{"compound": "pristine Pt(111)", "system": "reaction MoCl5 → MoCl4* + Cl* at a full inhibitor layer of aniline (bound by aniline → aniline*; 1.8 per nm²), less one molecule per cell,, 1.67 nm² cell, gas at 10 Pa", "method": "transition-state theory on optB88-vdW//r²SCAN+rVV10", "remark": "not checked against measurements; its electronic state is in doubt; the product can fall back, so it assumes a further step that takes 1 s; with estimated vibrations", "log10 of the site-normalized net reaction rate in s⁻¹ at 250 °C, with competing channels neglected": 1.7, "log10 of the site-normalized net reaction rate in s⁻¹ at 400 °C, with competing channels neglected": 1.5, "log10 of the site-normalized net reaction rate in s⁻¹ at 550 °C, with competing channels neglected": 1.3}